formula; space group; case; functional; largest paramagnetic-state d-shell local moment at long times [μ_B]; maximum instantaneous local moment of a d shell [μ_B]; quasiparticle mass renormalization
(010) Au4TiMg surface; Cmmm; 8.6 Å film; PBEsol+DMFT; 0.636; 1.762; 1.361